Calculated properties

Crystal & Symmetry & System & Theory & Result \\
\hline
SrSn$_3$O$_2$F$_{10}$ & C2/m, #12 & - & r²SCAN & E$_{form}$ -2.9 eV atom⁻¹ \\
Pr$_4$SnBi$_2$ & I$\bar{4}$2d, #122 & (312)-oriented surface & r2SCAN+rVV10 & surface energy γ 1.0 J/m2 \\